Calculations on As4 Cu1 Li1 Na10 (P2/m) with optPBE-vdW (remark: doubtful: it includes the strain energy of another functional's geometry) yield a mixing energy relative to Na5CuAs2 and Na5LiAs2 in the R-3m structure of 1.258 meV per atom.